Calculated properties

| crystal | space group | case | theory | frequency below which heat is carried (50%) [cm-1] | frequency below which heat is carried (90%) [cm-1] |
|---|---|---|---|---|---|
| orthorhombic O16Sn7Ti | Immm | at 300 K | r2SCAN | 85 | 189 |
| orthorhombic AsH2ScSr | Cmcm | at 300 K | r2SCAN | 83 | 177 |
| trigonal ordered MoTe1.5Se0.5 | P3m1 | at 600 K | r2SCAN+rVV10 | 57 | 101 |
| rhombohedral Mg8Mn3O11 | R-3m | at 300 K | r2SCAN+U | 159 | 353 |
| ZnSnF6 | R-3 | at 300 K | r2SCAN | 60 | 139 |
| monoclinic AgLa2OP2 | C2/m | at 600 K | r2SCAN | 42 | 140 |
| orthorhombic GeOS2Sr | P212121 | at 300 K | r2SCAN | 37 | 258 |
| hexagonal Al5W | P6322 | at 300 K | r2SCAN | 87 | 272 |
| alpha-BrHfN | - | at 600 K | r2SCAN+rVV10 | 89 | 514 |
| orthorhombic AlBaLaO4 | P212121 | at 600 K | r2SCAN | 51 | 246 |
| orthorhombic O4RhScZn | Imma | at 600 K | r2SCAN | 68 | 210 |
| rankinite (Ca3O7Si2) | - | at 600 K | r2SCAN | 66 | 440 |
| monoclinic GaO6Sr2Ta | C2/m | at 600 K | r2SCAN | 132 | 383 |
| tetragonal ordered HgSn0.5Si0.5P2 | I-4 | at 300 K | r2SCAN | 24 | 101 |
| rhombohedral F6LiRu | R-3 | at 300 K | r2SCAN | 54 | 208 |
| LaPtAlO6 | P312 | at 600 K | r2SCAN | 61 | 195 |
| orthorhombic Cd2MgO3 | Cmc21 | at 300 K | r2SCAN | 45 | 99 |
| WTeSe | P-6m2 | at 600 K | r2SCAN+rVV10 | 63 | 101 |
| cubic Bi4Ce3Pt3 | I-43d | at 300 K | r2SCAN+rVV10 | 27 | 54 |
| orthorhombic Ca4NSbTe | Cmcm | at 300 K | r2SCAN+rVV10 | 48 | 173 |
| rhombohedral NiO3Sn | R-3 | at 600 K | r2SCAN+U | 66 | 201 |
| Cu3Au-type Ir3Ti | - | at 600 K | r2SCAN | 84 | 152 |
| MgAl2GeN4 | I-42m | at 600 K | r2SCAN | 136 | 343 |
| cubic AgCo5S8 | F-43m | at 300 K | r2SCAN | 40 | 151 |